Calculated properties

[r2SCAN] Al2Fe2RuSi3(10-2) slab (P-1): surface formation energy = 1.78 J m-2
[r2SCAN] Be2Sn3Se3S3Cl4 (P-1), (100) surface: surface formation energy = 0.17 J m-2
[r2SCAN] CuPt-ordered Ga0.5Al0.5As(01-18) slab: surface formation energy = 0.79 J m-2
[r2SCAN] AgIn3Mn3PdRh4(100) slab (I-4m2): surface formation energy = 1.58 J m-2
[r2SCAN+U+rVV10] CuO4Tc(010) slab (Cmcm): surface formation energy = 0.38 J m-2
[r2SCAN] Ca8Ga12O27(111) slab (Cmm2) (remark: may be polar): surface formation energy = 1.29 J m-2
[r2SCAN] GaO6Pr2Sc(11-2) slab (P2_1/c): surface formation energy = 1.31 J m-2
[r2SCAN] Co5Rh6Si(113) slab (P4/mmm): surface formation energy = 2.05 J m-2
[r2SCAN] Fe3In2N2Ni3(0001) slab (R-3m): surface formation energy = 1.36 J m-2
[r2SCAN] Al5Pd5Zn(01-13) slab (P3m1): surface formation energy = 1.30 J m-2
[r2SCAN] Hf5Pd3(10-10) slab (P6_3/mcm): surface formation energy = 1.90 J m-2
[r2SCAN] IrSi2(111) slab (Fm-3m): surface formation energy = 1.13 J m-2
[r2SCAN+rVV10] LiSrAs (Pnma), (210) surface: surface formation energy = 0.83 J m-2
[r2SCAN] BaHfO8Sr3Ti(100) slab (Amm2): surface formation energy = 1.02 J m-2
[PBEsol] Na2Ti9N12 (C2/m), (001) surface: surface formation energy = 0.67 J m-2
[PBEsol] N2NbTi(10-17) slab (R-3m): surface formation energy = 1.98 J m-2